Simulation summary

We ran r²SCAN + SOC on electrons in CaAs2 in P21/m (remark: The undoped crystal's own electrons and holes change the coefficient by 10 μV/K or more up to 10¹⁹ per cm³ at 300 K, up to 10²⁰ at 600 K and up to 10²⁰ at 900 K, and the second set's often at heavier doping and lower temperature too. Those values hang on the overlap, and on giving electrons and holes the same relaxation time. r2SCAN can close a real gap) and found that its Seebeck coefficient at 600 K (doping 1e+18 per cm³) is -33 μV/K, its Seebeck coefficient at 600 K (doping 1e+19 per cm³) is -72 μV/K, its Seebeck coefficient at 600 K (doping 1e+20 per cm³) is -159 μV/K and its Seebeck coefficient at 600 K (doping 1e+21 per cm³) is -81 μV/K.